Simulation summary

Formula  Space group  System  Theory  Remark  Result
monoclinic Al$_{8}$Co$_{3}$ (100)  C2/m, monoclinic  t$_{film}$ = 8.1 Å  r²SCAN  -  work function 4.0 eV
zinc-blende hafnium carbide  -  neutral native carbon interstitial (C$_\text{i}$), 32-atom supercell, C-rich conditions  SevenNet-l3i5 (machine-learned potential)  -  defect formation energy 0.9 eV
monoclinic ordered CdAs$_{0.5}$P$_{1.5}$  C2, monoclinic  neutral phosphorus antisite on the cadmium site (P$_\text{Cd}$), 24-atom simulation cell  LDA  -  computed gap between filled and empty levels 0.000 eV
Mg3Cd  Pm-3m  (111) surface, 12.5 Å film  r²SCAN  doubtful: it includes the strain energy of another functional's geometry  surface energy 0.6 J/m2
trigonal GaAl$_{2}$NP$_{2}$ (11$\bar{2}$0)  P3m1, trigonal  t$_{film}$ = 3.6 Å  HSE03  -  computed smallest direct gap 2.435 eV
tetragonal FeAlCo$_{2}$  P4/mmm, tetragonal  -  LDA  doubtful: the average over energy may be far from the value at the Fermi level itself, and can even change the other way  density of states within about 0.4 eV of the Fermi level 0.703 states/eV per atom; spin polarisation near the Fermi level -19.85 %
α-gallium (010)  -  t$_{film}$ = 7.7 Å  PBE  -  mean distance to the nearest neighbour 2.679 Å; distance between the film's outermost nuclei 5.625 Å; shortest distance between two atoms 2.609 Å
Zn4SSeTe2  Amm2  point defect v_Zn^{0} (next to 2 S and 2 Te), pure-element reservoirs, 32-atom supercell  PET-OMat-S (machine-learned potential)  -  defect formation energy 2.1 eV
4Hb-tantalum diselenide  P6$_{3}$/mmc, hexagonal  2D sheet, 1-layer slab  PBE+D3(BJ)  doubtful  cleavage energy 0.7 J/m2
rhombohedral CdPbTe$_{2}$  R$\bar{3}$m, rhombohedral  neutral native lead interstitial (Pb$_\text{i}$), 28-atom simulation cell  r²SCAN  doubtful  density of states within about 0.4 eV of the Fermi level 0.221 states/eV per atom
tetragonal PdTe (palladium monotelluride)  P4$_{2}$/m, tetragonal  neutral tellurium vacancy defect (v$_\text{Te}$), 32-atom simulation cell  PBEsol  -  density of states within about 0.4 eV of the Fermi level 0.381 states/eV per atom
ordered W$_{0.5}$Mo$_{0.5}$Si$_{2}$  -  slab model of the (100) surface, ~8 Å slab cut parallel to {001} of the tetragonal parent structure, with Al occupying the outermost Si sites  optB86b-vdW  -  computed band gap 0.0 eV